DFT results

ScHfTaO6 (space group P-31c), -2.25% biaxial strain in the (0001) plane, other dimensions held by DFT-HSE06 -> theoretical E_gap 5.3 eV
monoclinic C12H16CdN2Te8 (space group C2/m) by rVV10 -> theoretical E_gap 0.0 eV
tetragonal Sr4Li3AgTe4F4 (space group I-42m), -3% strain applied along the [110] axis by DFT-PBEsol -> theoretical E_gap 2.2 eV
tetragonal Mg2SiO4 (magnesium orthosilicate) (space group I4/mmm) by DFT-HSE06 -> theoretical E_gap 5.4 eV; vs experimental value: Mg2SiO4 (forsterite, Pnma): band gap 8.8 eV (298 K, approximate value)
orthorhombic Ti3PbO (space group Cmcm), cell parameters taken from Zr3PbO by PBEsol+DMFT -> theoretical E_gap 0.0 eV
monoclinic Mn16SnGe (space group C2/m), +1.2% strain applied along the [010] axis by DFT-HSE06 -> theoretical E_gap 0.0 eV
cubic KYHfTiO6 (space group F-43m) by DFT-r2SCAN -> theoretical E_gap 2.7 eV
orthorhombic CHN by GLLB-SC -> theoretical E_gap 10.2 eV
trigonal Cu7Au2 (space group P-31m) by DFT-HSE06 -> theoretical E_gap 0.0 eV
3R-LaCuO2, under biaxial strain of +1.6% in the (10-10) plane by DD-r2SCANH+SOC -> theoretical E_gap 4.5 eV
In2GaAlAs4 (space group R3m) by LAK -> theoretical E_gap 0.8 eV
orthorhombic NaTaF3 (space group Imma), cell parameters taken from NaVF3 by DFT-HSE06 (remark: doubtful: a missing or small moment may come from starting with too little spin, or none) -> theoretical E_gap 0.0 eV
monoclinic Sb3N5 (space group C2/c) by revPBE0 -> theoretical E_gap 1.8 eV
rhombohedral NbAu4 (space group R-3m) by DFT-HSE06 -> theoretical E_gap 0.0 eV
tetragonal Sc2PtGa (space group P4/mmm) by DFT-HSE06 -> theoretical E_gap 0.0 eV
trigonal Ba3Mg2Cu2Bi4 (space group P-3m1), under biaxial strain of +2% in the (0001) plane by DFT-PBEsol -> theoretical E_gap 0.0 eV